| Compound | Symmetry | System | Method | Remark | top zone-centre optical mode [cm-1] |
|---|---|---|---|---|---|
| Co2FeAl | Fm-3m | -3.6% uniaxial strain along [001], other dimensions held | HSE06 | without LO-TO splitting | 378 |
| InGa3Te3S | P3m1 | +1% biaxial strain in the (0001) plane | PET-OMAD-S+D3(BJ) (machine-learned potential) | without LO-TO splitting | 287 |
| MnPt2 | Immm | - | MACE-MPA-0 (machine-learned potential) | not the ground state; without LO-TO splitting | 193 |
| tetragonal HfZrN2O | No. 107 | external pressure of 12 GPa | PBEsol | without LO-TO splitting | 866 |
| cubic Ni2AgSb | No. 225 | - | MACE-MPA-0 (machine-learned potential) | without LO-TO splitting | 147 |
| rhombohedral Zn4S3Te | No. 160 | -4.5% [0001] uniaxial strain, lateral dimensions fixed | HSE06 | without LO-TO splitting | 357 |
| rhombohedral Sn2BiSbSe5 | No. 160 | - | rVV10 | without LO-TO splitting | 182 |
| triclinic WMo2 | No. 2 | - | PBEsol | without LO-TO splitting | 265 |
| tetragonal CdHgZn2S4 | No. 111 | applied [110]–[001] shear of +5.4% | r2SCAN | without LO-TO splitting | 306 |
| monoclinic CuAl2Se3Br | No. 8 | - | r2SCAN | without LO-TO splitting | 405 |
| Pt8NiPd | P4/m | +1.6% biaxial strain in the (001) plane | PBEsol | without LO-TO splitting | 204 |
| Ir2CuAl | P4mm | - | HSE06 | without LO-TO splitting | 342 |
| triclinic GaPSSe3 | No. 1 | at the lattice parameters of GaAsSSe3 | r2SCAN | without LO-TO splitting | 498 |
| cubic TiRuFeGe | No. 216 | [001] axis strained uniaxially by +1.5% | PET-OMat-S (machine-learned potential) | without LO-TO splitting | 263 |
| tetragonal SrCaO2 | No. 123 | external pressure of 6 GPa | r2SCAN | without LO-TO splitting | 412 |
| trigonal TiWNbC3 | No. 156 | - | HISS | without LO-TO splitting | 703 |